Al6As5Sb (space group P-4m2), Be substituting for Al (site 3 of 3), 1 in 12 by PBEsol (remark: doubtful) -> ΔE_sub 0.74 eV
kesterite Cu2ZnSnSe4 (space group I-4), I substituting for Se, 1 in 20 by r2SCAN+D3(BJ) (remark: doubtful) -> ΔE_sub 0.77 eV
Zr2AgIn (space group P4/mmm), Cd substituting for Ag, 1 in 8 by PBEsol -> ΔE_sub -0.05 eV
Au2ZnGa2 (space group #194), Ag_Au center, substitution level 1/12 by PBEsol -> ΔE_sub 0.69 eV
Heusler ScPd2Sn (space group Fm-3m), Ta substituting for Sc, 1 in 8 by HSE06 (remark: doubtful: it includes the strain energy of another functional's geometry) -> ΔE_sub 2.16 eV
delafossite AgInO2, Li_Ag center, substitution level 1/7 by r2SCAN -> ΔE_sub -2.24 eV
Hf2MoZn2 (space group Cmmm), Ti substituting for Mo, 1 in 7 by PBEsol -> ΔE_sub 0.01 eV
ZrTaIr2Si2 (space group #11), Ge_Si center (9-fold site), substitution level 1/8 by PBEsol -> ΔE_sub 0.90 eV
NbRh2Pt (space group #123), Ti_Nb center, substitution level 1/8 by PET-OMAD-S (machine-learned potential) -> ΔE_sub -0.75 eV
CsLi2BiBr6 (space group #148), Ge_Bi center, substitution level 1/4 by BLYP (remark: doubtful: it includes the strain energy of another functional's geometry) -> ΔE_sub 1.55 eV
IrNi3Si4 (space group R3), Co substituting for Ni, 1 in 12 by N12 (remark: doubtful: it includes the strain energy of another functional's geometry) -> ΔE_sub -0.50 eV
ZrTi2NbN4 (space group #99), Hf_Ti center (site 1 of 2), substitution level 1/8 by r2SCAN (remark: doubtful) -> ΔE_sub 0.08 eV